Calculated properties

Task: estimate the DFT (PBEsol) result for Br substituting for O (next to 2 Al and 1 V) in AlVO4 [Pnc2] (1 in 16).
Answer: energy of substitution 4.34 eV

Q: What does optB86b-vdW give for Sn_Sb (site 2 of 4) in trigonal Bi₂Sb₄Te₉ [P3m1, #156] (1 out of 12) (remark: doubtful: it includes the strain energy of another functional's geometry)?
A: The energy of substitution is -0.15 eV.